DFT results

otherwise clean Si(001)-2×1, reaction CH3* + H* → CH4(g) (recombinative desorption) at facing atoms of two dimer rows (Si-CH3 and Ge-H), 2.36 nm² supercell
functional: r2SCAN+rVV10
remark: this method missed its lab check on barriers; a bare dimer is flat rather than buckled in some state; a spin crossing wasn't calculated; a structure isn't fully relaxed
activation barrier for the reverse reaction, starting from the adsorbed products: 0.98 eV

an As dangling bond (backed by two Ga) near the interface of Al2O3 on As-terminated GaAs(001), 0.7 Å into the GaAs from interface 1, the upper As-terminated (001) face of GaAs against Al2O3, total charge +1, reaction: As-H → bare As + H in a nearby bond
functional: DFT-HSE06
remark: one path at one site in one model; a route with other bond changes is lower; the bonds that change differ from those named; not checked against measurements
reverse barrier: 0.68 eV

SiO<sub>2</sub> on strained Si<sub>0.5</sub>Ge<sub>0.5</sub>(001), lattice-matched in-plane to Si, Si dangling bond (backed by two Si and one Ge, a centre of the Pb family) near the interface, 0.9 Å into the Si0.5Ge0.5 from interface 1, total charge 0, reaction: Si-F + H2O → Si-OH + HF
functional: DFT-HSE06
remark: one path at one site in one model; not checked against measurements
reverse barrier: 0.97 eV

bare (001) face of GaAs with the β-type centered (4×4) reconstruction, reaction AsH2C(CH3)3(g) → AsHC(CH3)3* + H* (dissociative adsorption) at the two atoms of one dimer (bare As and bare As), dimer in the middle position of its block, in-plane cell area 1.28 nm²
functional: RPBE//r2SCAN+rVV10
remark: r2SCAN+rVV10 missed its lab check on barriers; other bonds change too
reverse barrier: 0.60 eV

bare (110) surface of GaP, etch step *GaCl2 + Cl2(g) → *GaCl2-Cl + Cl (on 1 P), where Cl is shared with Ga (Cl2 splitting its Cl-Cl bond; once the site has reacted with 2 Cl2), 1.25 nm² surface cell
functional: RPBE//r2SCAN+rVV10
remark: not checked against measurements; a barrierless path may exist; a higher saddle may lie on the way; a lower path may exist; the molecule first splits at other atoms; the saddle covers only a later part of the step; the saddle covers only part of the step
reverse barrier: 0.08 eV

O vacancy in the near-interface region of amorphous SiO<sub>2</sub> on a single MoS<sub>2</sub> layer, 3.2 Å into the amorphous SiO2 from interface 1, total charge +1, reaction: Si-H-Si → Si-Si + H on a nearby anion
functional: HISS
remark: one path at one site in one model; the products have a lower arrangement; not checked against measurements
reverse barrier: 2.01 eV
reaction energy (negative = exothermic): 0.38 eV

Ge dangling bond bonded to two Si atoms and one Ge atom near the interface between SiO<sub>2</sub> and fully relaxed Si<sub>0.75</sub>Ge<sub>0.25</sub>(001), 1.4 Å into the Si0.75Ge0.25 from interface 1, total charge +1, reaction: Ge-H + H in a bond of the channel → bare Ge + H2
functional: DFT-HSE06
remark: one path at one site in one model; this method missed its lab check
reverse barrier: 0.82 eV

regular Si-O bond near the HfO<sub>2</sub>/Si(001) interface, 0.1 Å into the Si from interface 2, the lower (001) face of Si against HfO2, total charge 0, reaction: Si-O + H2 → Si-H + H-O
functional: RPBE
remark: one path at one site in one model; the products have a lower arrangement; not checked against measurements
reverse barrier: 0.56 eV
reaction energy (negative = exothermic): 1.70 eV

Si(100)-(2×1) fully covered by NH<sub>2</sub>–Si–Si–H dimers, all oriented the same way within the row, etch step (*Si)2(*SiH)Si(NH2) + HBr(g) → (*Si)2(*SiH)SiBr + NH3(g) (HBr replacing NH2), 1.18 nm² surface cell
functional: HSE06-D3(BJ)//r2SCAN+rVV10 with a ωB97M-V cluster correction
remark: r2SCAN+rVV10 missed its lab check on barriers; a higher saddle may lie on the way; a lower path may exist; the saddle covers only a later part of the step; the saddle covers only part of the step
E<sub>a</sub>,rev (from adsorbed products): 0.49 eV

an O vacancy near the interface of GeO2 on Ge(001) (model 2), 1.5 Å into the Ge from interface 1, total charge 0, reaction: Ge-Ge + H2O → Ge-OH + H-Ge
functional: r2SCAN+rVV10
remark: one path at one site in one model; the products have a lower arrangement; not checked against measurements
reverse barrier: 0.62 eV
reaction energy (negative = exothermic): 1.49 eV

wurtzite ZnO(0001) with a bridging hydroxyl coverage of 5.6 OH/nm², reaction O-GaEt2* + H2O → O-GaEt(OH)* + C2H6 (co-reactant's ligand exchange; following O-H* + GaEt3 → O-GaEt2* + C2H6; the grafted Ga is bonded to one O and one OH of the surface), 1.08 nm² surface cell
functional: ωB97M-V//r2SCAN+rVV10
remark: r2SCAN+rVV10 missed its lab check on barriers; a higher saddle may lie on the way; the barrier may be largely the molecule's release from another site; the polar slab has an unscreened field; the saddle covers only a later part of the step; the saddle covers only part of the step
E<sub>a</sub>,rev (from adsorbed products): 1.67 eV

Ge(100)-(2×1), with one Br on each dimer atom, etch step (*Ge)GeBr3 + HBr(g) → *GeH + GeBr4(g) (HBr breaking the last Ge-Ge back bond; once the site has reacted with 2 HBr), 1.28 nm² cell
functional: RPBE//r2SCAN+rVV10
remark: r2SCAN+rVV10 missed its lab check on barriers; a barrierless path may exist; a higher saddle may lie on the way; includes the strain of a crowded layer; may include the relief of strain in an etched pit; the saddle covers only a later part of the step; the saddle covers only part of the step
E<sub>a</sub>,rev (from adsorbed products): 1.99 eV

bare InAs(110) surface, etch step COF2(g) → COF (on 1 As) + F (on 1 In) (COF2 breaking its C-F bond), 1.57 nm² surface cell
functional: ωB97M-V//r2SCAN+rVV10
remark: not checked against measurements; a higher saddle may lie on the way; the path starts from an adduct; the saddle covers only a later part of the step; the saddle covers only part of the step
reverse barrier: 1.20 eV

bare (111) surface of Cu<sub>2</sub>O, etch step *Cu + *OH + HCl(g) → *Cu-Cl + H2O(g) (HCl turning OH into H2O; once the site has reacted with 1 HCl), 1.24 nm² surface cell
functional: HSE06-D3(BJ)//r2SCAN+rVV10
remark: not checked against measurements; a barrierless path may exist; a higher saddle may lie on the way; other bonds change too; the saddle covers only a later part of the step; the saddle covers only part of the step; the surface is metastable, as it has a lower form
E<sub>a</sub>,rev (from adsorbed products): 0.78 eV

a-Si<sub>2</sub>N<sub>2</sub>O slab carrying 1.7 NH<sub>2</sub>, 3.4 OH and 3.4 NH per nm² of surface, etch step (*N)(*O)2Si(NH2) + HF(g) + NH3(g) → (*N)(*O)2SiF + NH3(g) + NH3(g) (HF replacing NH2, with NH3 as the proton's relay), at the Si atom initially bonded to two O (1.63, 1.64 Å) and two N (1.71, 1.72 Å), 1.71 Å bond cleaved, 1.18 nm² surface cell
functional: RPBE//r2SCAN+rVV10
remark: r2SCAN+rVV10 missed its lab check on barriers; a higher saddle may lie on the way; its edge-sharing tetrahedra may be unusually reactive; one patch of a glass that a learned potential made; one site of one small amorphous model; the saddle covers only a later part of the step; the saddle covers only part of the step; the saddle may be that of another motion; the surface is metastable, as it has a lower form
E<sub>a</sub>,rev (from adsorbed products): 1.06 eV

fluorinated monoclinic ZrO<sub>2</sub>(-111), with 18.0 F per nm², etch step *ZrF4 + HCl(g) → *ZrF4-Cl + H (on 1 O), where Cl is shared with Zr (HCl splitting its H-Cl bond), initial Zr coordination: O at 1.97, O at 1.99, O at 2.24, F at 2.02, F at 2.07, F at 2.16, F at 2.36 Å, lateral cell area 1.33 nm²
functional: rev-vdW-DF2//r2SCAN+rVV10
remark: not checked against measurements; a lower path may exist; the product is barely a minimum; the saddle may be that of another motion; the surface is metastable, as it has a lower form
reverse barrier: 0.01 eV

Si<sub>3</sub>N<sub>4</sub>(0001) (beta phase) with surface concentrations of 6.0 × 10¹⁴ F/cm² and 6.0 × 10¹⁴ NH/cm², etch step (*N)2(*NH)SiF + Cl(g) → (*N)2SiClF + *NH• (Cl• breaking the Si-N back bond (to *NH), from the Si side), 1.50 nm² surface cell
functional: rev-vdW-DF2//r2SCAN+rVV10
remark: r2SCAN+rVV10 missed its lab check on barriers; a higher saddle may lie on the way; a lower path may exist; any barrier to the etchant's arrival is left out; other bonds change too; semilocal DFT tends to lower or remove radicals' barriers; the saddle covers only a later part of the step; the saddle covers only part of the step; the saddle may be that of another motion
reverse barrier: 0.26 eV

otherwise unpassivated In<sub>0.25</sub>Ga<sub>0.75</sub>N(10-10) surface, reaction NH3(g) + CH3* → NH2* + CH4(g) (exchange with a surface group; the molecule's H atom bonds to the surface group's C atom, and the rest of the molecule stays on the surface) at a surface Ga atom, H bonded to a neighbouring N, A = 1.39 nm² per cell
functional: ωB97M-V//r2SCAN+rVV10
remark: not checked against measurements; a higher saddle may lie on the way; one random arrangement of the alloy; the barrier may be largely the molecule's release from another site; the saddle covers only a later part of the step; the saddle covers only part of the step
E<sub>a</sub>,rev (from adsorbed products): 0.81 eV

bare α-quartz SiO2(0001), closed by siloxane bridges, reaction WF6 → WF5* + F* (dissociative adsorption), 1.44 nm² cell
functional: HSE06-D3(BJ)//r2SCAN+rVV10 with a ωB97M-V cluster correction
remark: r2SCAN+rVV10 missed its lab check on barriers; another bond may react more easily; may be largely strain
reverse barrier: 0.12 eV

Si dangling bond with mixed Ge/O/Si backbonding near the interface of a HfO<sub>2</sub>/SiO<sub>2</sub> stack on Si<sub>0.5</sub>Ge<sub>0.5</sub>(001) pseudomorphic to Si, 0.7 Å into the Si0.5Ge0.5 from interface 1, the upper (001) face of Si0.5Ge0.5 against SiO2, total charge 0, reaction: Si-H → H in one of that atom's back bonds
functional: DFT-HSE06
remark: one path at one site in one model; the end is hardly a minimum; this method missed its lab check
reverse barrier: 0.03 eV
reaction energy (negative = exothermic): 2.17 eV

near-interface oxygen vacancy in a-HfO<sub>2</sub>/a-SiO<sub>2</sub>, structural model 2, 1.2 Å into the amorphous SiO2 from interface 1, total charge 0, reaction: Si-Si + HF → Si-F + H-Si
functional: r2SCAN+rVV10
remark: one path at one site in one model; an end point may not be fully relaxed; may include a change elsewhere in the stack; the products have a lower arrangement; not checked against measurements
reverse barrier: 2.00 eV

adsorbate-free α-Al<sub>2</sub>O<sub>3</sub>(0001), ligand transfer O* + BF3 → O-BF2* + F*, which hands F to a top Al atom (originally bonded to 3 O), 1.37 nm² surface cell
functional: ωB97M-V//r2SCAN+rVV10
remark: not checked against measurements; other bonds change too
reverse barrier: 0.83 eV

AlN(10-10) fully covered by NH<sub>2</sub> on the top Al sites and H on the top N sites, one per site, reaction N-AlMe(OiPr)* + NH3 + NH3 → N-Al(NH2)(OiPr)* + CH4 + NH3 (co-reactant's ligand exchange; following N-H* + AlMe2(OiPr) → N-AlMe(OiPr)* + CH4; the grafted Al is bonded to one N and one NH2 of the surface), 0.93 nm² surface cell
functional: ωB97M-V//r2SCAN+rVV10
remark: r2SCAN+rVV10 missed its lab check on barriers; a higher saddle may lie on the way; the saddle covers only a later part of the step; the saddle covers only part of the step
E<sub>a</sub>,rev (from adsorbed products): 2.61 eV

a Si dangling bond (backed by three Si) near the interface of Al2O3 on Si(001), 0.5 Å into the Si from interface 2, the lower (001) face of Si against Al2O3, total charge 0, reaction: among the atoms of Si• + HCl, a step that breaks O-H
functional: r2SCAN+rVV10
remark: one path at one site in one model; a more direct path may be much lower; more than one step, with one saddle converged; the path dips below its end; not checked against measurements
reverse barrier: 0.37 eV